Computed values

| crystal | space group | system | method | Q_Bader(Se), q = 0 [e] |
|---|---|---|---|---|
| alpha-NbO2 | I41/a | Se on O's site, on the 16f site with 3 Nb neighbours at a mean 2.04 Å | r2SCAN | -0.79 |